BaCuZnAl [R3m] by PBEsol+D3(BJ) -> formation enthalpy -0.15 eV per atom
Ti3CoIr2Al6 [No. 65] by DFT (r2SCAN) -> formation enthalpy -0.64 eV per atom
Sr2Pt2Sn [No. 71] by DFT (PBEsol) -> formation enthalpy -0.83 eV per atom
TaPtAl [F-43m] by PET-MAD-S 1.6 (machine-learned potential) -> formation enthalpy -0.73 eV per atom
Ba3SnTe4 [No. 221] by DFT (PBEsol) -> formation enthalpy -1.34 eV per atom
Li2BaAsP [No. 107] by DFT (PBEsol) -> formation enthalpy -0.87 eV per atom
InAlSe3 [No. 9] by rMS-RPBEl -> formation enthalpy -0.66 eV per atom
LaCoC2 [No. 38] by hybrid DFT (HSE06) (remark: doubtful: it includes the strain energy of another functional's geometry) -> formation enthalpy -0.21 eV per atom
BaAu2SnS2Se2 [C2] by DFT (r2SCAN) -> formation enthalpy -0.86 eV per atom
Sr2BiBr2 [No. 139] by GAM -> formation enthalpy -1.22 eV per atom
Pt5AlSi [No. 123] by DFT-LDA -> formation enthalpy -0.71 eV per atom
ordered Mg0.75Zn0.25O [No. 139] by MACE-MPA-0 (machine-learned potential) -> formation enthalpy -2.49 eV per atom